Calculated properties

Calculations on CeNi2Ga in Pmma with r2SCAN+rVV10 yield a magnetic moment per atom of 0.15 μB/atom. Calculations on Cu2BeSnTe4 in Pc with hybrid DFT (HSE06) yield a calculated E_g^dir of 0.98 eV and a calculated energy gap including spin-orbit interaction of 0.48 eV. With DFT (r2SCAN), we obtain for the (100) facet of Nb6OsAl in Pm-3 a surface energy γ of 2.55 J m-2. Calculations on the (131) surface of PmIrSi2 in Cmcm with DFT (r2SCAN) yield a work function of 4.03 eV. Calculations on Tl2(SeO3)3 in P21/c with DFT (r2SCAN) yield a r2SCAN electronic dielectric constant of 3.83. Measurements on PtS2 (P-3m1) find a density of 7.85 g/cm³ (300 K) and a cohesive energy of 4.25 eV per atom (heats of formation). With DFT (r2SCAN), we obtain for 1T-PtS2 a ρ_calc of 7.03 g/cm3, a decomposition energy (negative if stable) of -86 meV atom⁻¹ and a cohesive energy E_c of 4.31 eV per atom. With r2SCAN+rVV10, we obtain for the (100) facet of Hg4CdTeSe4 in I-4m2 a surface energy γ of 0.32 J m-2. With DFT (r2SCAN), we obtain for NdHfSbO6 in P312 (remark: without LO-TO splitting) a highest Γ-point phonon frequency of 669 1/cm. With the study of doping limits (r2SCAN, against HSE06's band edges), we obtain for Zn5SeS4 in I-4m2 an E_CBM − E_pin for n-type doping of 0.11 eV, a p-type doping limit relative to the valence band maximum of -0.33 eV and a larger of the doping-limit offsets E_C − E_lim(n) and E_lim(p) − E_V of 0.11 eV. Calculations on Ac4Pt3Te in P63/mmc with r2SCAN+rVV10 yield a heat of formation of -1.38 eV per atom. With DFT (r2SCAN), we obtain for Co2Ga2Ge in P-3m1 a particle elongation (Gibbs–Wulff construction) of 1.11, a flatness of the equilibrium crystal shape of 1, a fraction of the Wulff shape covered by the predominant {hkl} family of 49 %, an average surface energy γ_avg of the Wulff particle of 1.468 J m-2, a formation energy E_f of 5 nm NPs of 0.010 eV per atom and a sphericity of the Wulff shape of 0.92. With DFT (r2SCAN), we obtain for Pd5Ge2 in C2/c a ρ_calc of 10.45 g/cm3, a decomposition energy (negative if stable) of 49 meV atom⁻¹, a cohesive energy E_c of 4.46 eV per atom and a DOS at the Fermi level of 0.30 per eV per atom.